[detailed balance with unit sticking on optB88-vdW//rev-vdW-DF2] CH3NH2 adsorbed on Al/Sc-terminated Al3Sc(111) (remark: the same calculation in rev-vdW-DF2 missed its lab check on binding energies): log10 of the desorption rate constant in s⁻¹ (200 °C) = 4.4, log10 of the desorption rate constant in s⁻¹ (300 °C) = 6.4, log10 of the desorption rate constant in s⁻¹ (400 °C) = 7.8